{"compound": "reaction Rh(EtCp)(CO)2(g) + 2 CH3OH(g) → Rh(s) + EtCpH(g) + 1/20 cyclo[C(CHCH3)CHCHCHCH](g) + 2 CO2(g) + 33/20 CH4(g)", "system": "EtCpH: 1-ethylcyclopentadiene", "method": "rev-vdW-DF2", "remark": "this method missed its lab check, putting depositions too far uphill", "electronic energy of reaction [eV]": -2.10, "reaction free energy at 200 °C with each gas at 1 bar [eV]": -3.06, "reaction free energy at 300 °C with each gas at 1 bar [eV]": -3.23, "reaction free energy at 400 °C with each gas at 1 bar [eV]": -3.40}
{"compound": "WCl6(g) + 6 SiH(CH3)3(g) → W(s) + 6 SiCl(CH3)3(g) + 3 H2(g)", "method": "RPBE//rev-vdW-DF2", "remark": "this method missed its lab check, putting depositions too far uphill", "electronic energy of reaction [eV]": -4.61, "reaction free energy at 200 °C with each gas at 1 bar [eV]": -5.77, "reaction free energy at 300 °C with each gas at 1 bar [eV]": -5.99, "reaction free energy at 400 °C with each gas at 1 bar [eV]": -6.22}
{"compound": "reaction Ni(tmeda)Cl2(g) + chd(g) → Ni(s) + tmeda(g) + C6H6(g) + 2 HCl(g)", "system": "chd: 1,3-cyclohexadiene, tmeda: tetramethylethylenediamine", "method": "r2SCAN+rVV10//rev-vdW-DF2", "remark": "this method missed its lab check, putting depositions too far uphill", "electronic energy of reaction [eV]": 1.28, "reaction free energy at 200 °C with each gas at 1 bar [eV]": -0.45, "reaction free energy at 300 °C with each gas at 1 bar [eV]": -0.74, "reaction free energy at 400 °C with each gas at 1 bar [eV]": -1.04}
{"compound": "the reaction Ir(CH2CHCH2)(CO)3(g) + 1/4 O2(g) → Ir(s) + CH2CCH2(g) + 3 CO(g) + 1/2 H2O(g)", "method": "r2SCAN+rVV10//rev-vdW-DF2", "remark": "this method missed its lab check, putting depositions too far uphill", "electronic energy of reaction [eV]": 2.28, "reaction free energy at 200 °C with each gas at 1 bar [eV]": -0.20, "reaction free energy at 300 °C with each gas at 1 bar [eV]": -0.67, "reaction free energy at 400 °C with each gas at 1 bar [eV]": -1.13}
{"compound": "ZrCl4(g) + 2 Si2H6(g) → ZrSi2(s) + 2 SiCl2(g) + 6 H2(g)", "method": "optB88-vdW//rev-vdW-DF2", "remark": "this method missed its lab check, putting depositions too far uphill", "electronic energy of reaction [eV]": 2.89, "reaction free energy at 200 °C with each gas at 1 bar [eV]": -0.05, "reaction free energy at 300 °C with each gas at 1 bar [eV]": -0.59, "reaction free energy at 400 °C with each gas at 1 bar [eV]": -1.15}
{"compound": "reaction 2 Ni(CO)4(g) + 3/2 [Al(CH3)3]2(g) → Ni2Al3(s) + 9/2 C2H6(g) + 8 CO(g)", "method": "rev-vdW-DF2", "remark": "this method missed its lab check, putting depositions too far uphill", "electronic energy of reaction [eV]": 1.08, "reaction free energy at 200 °C with each gas at 1 bar [eV]": -4.25, "reaction free energy at 300 °C with each gas at 1 bar [eV]": -5.33, "reaction free energy at 400 °C with each gas at 1 bar [eV]": -6.37}
{"compound": "reaction MoCp(CO)2(NO)(g) + 11/16 CH3CH2OH(g) → Mo(s) + 7/8 CpH(g) + 1/8 CH2CHCCH(g) + 11/16 CH3CHO(g) + 3/2 CO2(g) + 5/8 HCN(g) + 3/16 N2(g)", "method": "r2SCAN+rVV10//rev-vdW-DF2", "remark": "this method missed its lab check, putting depositions too far uphill", "electronic energy of reaction [eV]": 0.24, "reaction free energy at 200 °C with each gas at 1 bar [eV]": -1.46, "reaction free energy at 300 °C with each gas at 1 bar [eV]": -1.78, "reaction free energy at 400 °C with each gas at 1 bar [eV]": -2.10}
{"compound": "the reaction Ti(N(CH3)2)3Cp(g) + Si2H6(g) → TiSi2(s) + CpH(g) + 3 CH3NCH2(g) + 4 H2(g)", "method": "r2SCAN+rVV10//rev-vdW-DF2", "remark": "this method missed its lab check, putting depositions too far uphill", "electronic energy of reaction [eV]": 4.41, "reaction free energy at 200 °C with each gas at 1 bar [eV]": 0.01, "reaction free energy at 300 °C with each gas at 1 bar [eV]": -0.79, "reaction free energy at 400 °C with each gas at 1 bar [eV]": -1.58}
{"compound": "reaction 1/3 [CuCl]3(g) + 1/6 (CH3)3CNH2(g) → Cu(s) + 1/6 CH3CCH(g) + 1/6 HCN(g) + HCl(g)", "method": "rev-vdW-DF2", "remark": "this method missed its lab check, putting depositions too far uphill", "electronic energy of reaction [eV]": 0.67, "reaction free energy at 200 °C with each gas at 1 bar [eV]": 0.03, "reaction free energy at 300 °C with each gas at 1 bar [eV]": -0.08, "reaction free energy at 400 °C with each gas at 1 bar [eV]": -0.19}
{"compound": "reaction Co(acac)2(g) + CH3OH(g) → Co(s) + 4 C2H4(g) + 2 CO2(g) + HCHO(g)", "system": "acac: acetylacetonate", "method": "optB88-vdW//rev-vdW-DF2", "remark": "this method missed its lab check, putting depositions too far uphill", "electronic energy of reaction [eV]": 3.16, "reaction free energy at 200 °C with each gas at 1 bar [eV]": -0.95, "reaction free energy at 300 °C with each gas at 1 bar [eV]": -1.72, "reaction free energy at 400 °C with each gas at 1 bar [eV]": -2.48}